DFT results

formula; symmetry; case; functional; remark; HR factor, q = -2, starting at the q = -3 geometry; effective phonon energy ħΩ in charge state -2, along the -2/-3 configuration coordinate [meV]; effective phonon energy ħΩ in charge state -3, along the -2/-3 configuration coordinate [meV]
polar orthorhombic HfO2; Pca2_1, orthorhombic; Hf vacancy (V_{Hf}), overall spin moment 0 μB when the defect charge is -2, 1 μB when it is -3, metastable arrangement when it is -3; DD-r2SCAN; "a lower electronic state was found; one charge is never the lowest (negative U); one vibration describes it poorly; such values missed their lab check"; 35; 83; 48